When the (11-20) facet of BaSrPt in No. 156 (8.8 Å slab) is calculated with HSE03, the mean density of states in a window of roughly ±0.2 eV centred on E$_F$ is 0.325 states/eV per atom. We ran HSE06 on the (100) facet of Ta$_3$Ge$_2$ in No. 127 (13.6 Å slab) (remark: doubtful: it includes the strain energy of another functional's geometry) and found that its E$_{surf}$ is 2.18 J m⁻². When the (101) surface of Ag4Cu in I4/m (10.0 Å film) is calculated with HSE12 (remark: doubtful), the mean density of states in a window of roughly ±0.2 eV centred on E$_F$ is 0.261 states/eV per atom. When a neutral Ga vacancy (site 4 of 6) in In$_2$Ga$_6$AsSb$_7$ in No. 8 (periodic cell with 48 atoms) is calculated with PBEsol, the calculated ε(lowest unoccupied) − ε(highest occupied) is 0.000 eV. We ran r2SCAN on a Nb-for-Ta substitution in TaMoN in No. 129 (1/8 substitution) and found that its mean density of states in a window of roughly ±0.4 eV centred on E$_F$ is 0.264 states/eV per atom. We ran HSE06 on TiAlBrCl$_5$ in No. 1 (remark: doubtful: it includes the strain energy of another functional's geometry) and found that its formation energy is -1.58 eV atom⁻¹. We ran v2-sregTM on MnRuBi$_3$P in No. 6 (remark: not the ground state) and found that its total magnetic moment per atom is 0.59 μB per atom. We ran HSEsol on a Fe-for-Nb substitution (site 2 of 2) in NbIr in No. 51 (1/12 substitution) (remark: doubtful) and found that its total spin magnetic moment of the cell is 2.49 Bohr magnetons. We ran r2SCAN on YPt$_2$Al$_3$ in No. 164 and found that its a-axis length is 5.374 Å and its cell parameter along the c axis is 4.181 Å. We ran LDA on MgIn$_2$SnO$_6$ in No. 146 and found that its V/N is 11.6 Å³ per atom. When a Br-for-Cl substitution in a sheet of Y$_2$GeCl$_2$ (1/14 substitution) is calculated with PBEsol, the WF is 4.22 eV. We ran r2SCAN on Tl$_3$SbAs$_2$Te$_6$ in No. 12 and found that its G$_{VRH}$ is 20.44 GPa, its E$_{Hill}$ is 51.35 GPa, its formation energy referenced to the R-3m phases of TlAsTe$_2$ and TlSbTe$_2$ is 4.846 meV per atom, its Hill-averaged Poisson ratio is 0.256, its isotropic aggregate V$_P$ is 2.957 km/s and its S-wave velocity of the polycrystalline material is 1.694 km/s.